triclinic Sn2SrBa3Te6 [P1] by PBEsol => ΔE_mix vs. C2/c Ba2SnTe3 and C2/c Sr2SnTe3 4.101 meV/atom, harmonic average of the effective mass of holes over crystal directions 0.719 mₑ